First-principles data

Ba3Al2Si2 in Immm by r2SCAN meta-GGA => maximum first-shell bond length around barium 3.696 Å
BaSrRu2O6 in Imm2, biaxially strained by +1% in the (001) plane by DFT (PBE) => maximum first-shell bond length around barium 3.005 Å, perpendicular strain ε⊥ along the (001) normal -0.825 %
BaSnS2 in P2_1/c, uniaxially strained by -1% along [010] by r2SCAN meta-GGA => maximum first-shell bond length around barium 3.245 Å, mean transverse strain ε_trans 0.161 %
BaFe2P2O8 in P-1, uniaxially strained by +1.6% along [010] by r2SCAN meta-GGA => maximum first-shell bond length around barium 3.586 Å, mean transverse strain ε_trans -0.814 %
Ba2SrTi3O9 in Cm, biaxially strained by +2.25% in the (001) plane by DFT (PBEsol) => maximum first-shell bond length around barium 3.001 Å, perpendicular strain ε⊥ along the (001) normal -1.624 %
BaPbSn2O6 in Amm2, biaxially strained by +3% in the (001) plane by DFT (PBE) => maximum first-shell bond length around barium 3.106 Å, perpendicular strain ε⊥ along the (001) normal -1.787 %
Ba3SrZr2O8 in Amm2, uniaxially strained by -1.5% along [001] by r2SCAN meta-GGA => maximum first-shell bond length around barium 2.974 Å, mean transverse strain ε_trans 0.382 %
Ba2TiSnO6 in Amm2, uniaxially strained by +1% along [001] by r2SCAN meta-GGA => maximum first-shell bond length around barium 3.025 Å, mean transverse strain ε_trans -0.172 %
BaNi2P2 in I4/mmm, biaxially strained by +2% in the (001) plane by DFT (PBE) (remark: doubtful) => maximum first-shell bond length around barium 4.033 Å
Ba2ZrTiO6 in Pmm2, uniaxially strained by -0.75% along [001] by r2SCAN meta-GGA => maximum first-shell bond length around barium 2.992 Å, mean transverse strain ε_trans 0.160 %
BST50 (BaSrTi2O6) in Amm2, biaxially strained by +1.5% in the (001) plane by DFT (PBE) => maximum first-shell bond length around barium 2.950 Å, perpendicular strain ε⊥ along the (001) normal -0.736 %
CsBaI3 in Pnma, -2.25% uniaxial strain along [001] by r2SCAN meta-GGA => maximum first-shell bond length around barium 3.729 Å, mean transverse strain ε_trans 0.674 %
Ba2LaNbO6 in C2/m, -2% biaxial strain in the (001) plane by DFT (PBEsol) => maximum first-shell bond length around barium 2.768 Å, perpendicular strain ε⊥ along the (001) normal 2.095 %
ordered Ba1.5Sr0.5Bi in Immm, biaxially strained by +0.75% in the (010) plane by DFT (PBE) => maximum first-shell bond length around barium 4.680 Å, perpendicular strain ε⊥ along the (010) normal -0.474 %
BaNi2GeAs in C2/m, uniaxially strained by +1% along [010] by DFT (PBEsol) => maximum first-shell bond length around barium 3.780 Å, mean transverse strain ε_trans -0.310 %
Ba2CaHf3O9 in Amm2 by DFT (PBE) => maximum first-shell bond length around barium 3.665 Å